Calculated properties

amorphous SiO2 with 4.1 OH per nm², reaction [C4H9O3P]H* + Ru(EtCp)2 → [C4H9O3P]Ru(EtCp)* + EtCpH (Ru(EtCp)2 = bis(ethylcyclopentadienyl)ruthenium) at a full inhibitor layer of butylphosphonic acid (bound by BuPO3H2 + OH* → PC4H10O3* + H2O; 3.4 per nm²), 1.45 nm² cell, gas at 10 Pa
functional: transition-state theory on rev-vdW-DF2//r2SCAN+rVV10
remark: not checked against measurements; an upper limit; from a constrained structure, not a true saddle; one patch of a glass that a learned potential made; the slab has a lower form; with estimated vibrations
Arrhenius activation energy of the reaction from the adsorbed state (250 °C): 3.01 eV
log10 of the rate constant of the reaction from the adsorbed state in s⁻¹ (250 °C): -17.9
log10 of the reverse rate constant in s⁻¹ (250 °C): 1.3
log10 of the reaction probability per collision (250 °C): -30.4